Simulation summary

tetragonal (P42/nmc) HfO2 with Mg on 3.12% of the cation sites and compensating vacancies on 1.56% of the O sites (clamped to the polar phase's (001) plane at -1% biaxial strain, in its own lowest orientation, one quasi-random Hf31MgO63 cell) was studied in PBEsol (remark: not checked against measurements; the tetragonal cell is distorted, and is tetragonal only on average), where its shortest edge of the pseudocubic cell equals 4.965 Å, its middle edge of the pseudocubic cell equals 5.114 Å and its longest edge of the pseudocubic cell equals 5.168 Å.

Within r²SCAN, antipolar orthorhombic (Pbca) HfO2 with Si on 6.25% of the cation sites (clamped to the polar phase's (001) plane at +3% biaxial strain, in its own lowest orientation, one quasi-random Hf30Si2O64 cell) (remark: not checked against measurements) is found to have a shortest edge of the pseudocubic cell of 4.884 Å, a middle edge of the pseudocubic cell of 5.147 Å and a longest edge of the pseudocubic cell of 5.457 Å.

Within HSE06, P21/c Hf0.5Zr0.5O2 with 3.12% of the cations replaced by Sr, charge-balanced by O vacancies at 1.56% site concentration (stress-free, one quasi-random Zr16Hf15SrO63 cell) (remark: not checked against measurements) is found to have a shortest edge of the pseudocubic cell of 5.150 Å, a middle edge of the pseudocubic cell of 5.201 Å and a longest edge of the pseudocubic cell of 5.324 Å.

Within r2SCAN+rVV10, Ge-substituted ZrO2 with the tetragonal P42/nmc structure and an Ge cation fraction of 6.25% (clamped to the polar phase's (001) plane at +1% biaxial strain, in its own lowest orientation, one quasi-random Zr30Ge2O64 cell) (remark: not checked against measurements; the tetragonal cell is distorted, and is tetragonal only on average) is found to have a shortest edge of the pseudocubic cell of 5.050 Å, a middle edge of the pseudocubic cell of 5.093 Å and a longest edge of the pseudocubic cell of 5.349 Å.